First-principles data

| Formula | Space group | System | Functional | ΦBn at the CaF2(111) interface (r2SCAN+rVV10, HSE06 band edges) [eV] | Schottky barrier EF − EV at the junction with CaF2(111) (r2SCAN+rVV10, HSE06-corrected band edges) [eV] |
|---|---|---|---|---|---|
| NiTi2Te6 | P-3m1, No. 164 | partner: CaF2(111) | r2SCAN+rVV10 with HSE06's edges | 4.94 | 4.58 |